r2SCAN+rVV10 gives K4BaP2 in R3m, rhombohedral a calculated band-gap energy of 1.2 eV.

HSE06 hybrid DFT gives BeCN2 in Pc, monoclinic a calculated smallest valence-to-conduction band separation at the same k-point of 3.03 eV.

r2SCAN meta-GGA gives Sr4BiSbO in I4mm, tetragonal a formation enthalpy of -1.8 eV per atom.

DD-r2SCANH with spin-orbit coupling gives pyrochlore Y2Ge2O7 in Fd-3m an energy by which the lowest direct gap exceeds the band gap with the DD-r2SCANH functional of 0.09 eV.

r2SCAN meta-GGA gives CaIrSb in F-43m, cubic a r2SCAN logarithmically averaged phonon energy ħω_log of 6.4 meV, a London penetration depth λL in the clean limit of 57 nm, a ξ0 (clean limit, r2SCAN) of 54 nm, a spread of SC gap Δ(k) over the FS, r2SCAN of 20 % and an electron–phonon coupling constant times mean square phonon energy in r2SCAN of 93 meV².

r2SCAN+rVV10 gives LaIr2Al2B in P4/mmm, tetragonal a net spin moment of 0.0 μB/atom.

Experimentally, Li3NbS4 (rock salt) has a density of 2.92 g/cm³ (powder, mechanochemically prepared, may contain amorphous phase, gas pycnometry). r2SCAN meta-GGA gives Li3NbS4 in P-43m, cubic a density ρ of 1.80 g cm⁻³, a decomposition energy (negative if stable) of 50 meV/atom and an E_coh per atom of 4.18 eV per atom.

HSE06 hybrid DFT gives CuWO2(AsO4) in Pnma, orthorhombic a calculated smallest valence-to-conduction band separation at the same k-point of 2.71 eV.

r2SCAN meta-GGA predicts that ordered Cs0.5Rb0.5F in Pmmn, orthorhombic has a net spin moment of 0.0 μB/atom.

r2SCAN meta-GGA gives Tl2PbSe3 in I4/mmm, tetragonal a calculated band-gap energy of 0.0 eV.

r2SCAN+rVV10 predicts that MgAl2Se4 in R-3m, rhombohedral has a calculated Kane energy at the minimum direct band gap of 0.78 eV.

r2SCAN+rVV10 gives IrTe2 (iridium ditelluride) in P-3m1, trigonal a net spin moment of 0.0 μB/atom.